| Compound | Space group | Case | Theory | Result |
|---|---|---|---|---|
| platinum dialuminide | Fm3̄m | isolated [100] nanowire with a diameter of 1.15 nm, made, 36 atoms per unit cell, composition Al₂₄Pt₁₂ | r²SCAN | share of the bulk's bonds lost in the ideal cut (bonds of up to 3.07 Å) 21 %; share of undercoordinated atoms in the ideal cut 64 % |
| zirconium trialuminide | I4/mmm | isolated [100] nanowire with a diameter of 0.47 nm, made, D0₂₃ structure, repeat unit Al₃Zr (4 atoms) | r²SCAN | share of the bulk's bonds lost in the ideal cut (bonds of up to 3.4 Å) 58 %; share of undercoordinated atoms in the ideal cut 100 % |
| dipalladium silicide | P6̄2m | isolated [21̄1̄0] nanowire with a diameter of 0.96 nm, made, 33 atoms per unit cell, composition Pd₂₂Si₁₁ | r²SCAN | share of the bulk's bonds lost in the ideal cut (bonds of up to 3.06 Å) 26 %; share of undercoordinated atoms in the ideal cut 73 % |
| molybdenum monophosphide | P6̄m2 | isolated [21̄1̄0] nanowire with a diameter of 1.91 nm, made, 64 atoms per unit cell, composition Mo₃₂P₃₂ | r²SCAN | share of the bulk's bonds lost in the ideal cut (bonds of up to 2.94 Å) 12 %; share of undercoordinated atoms in the ideal cut 38 % |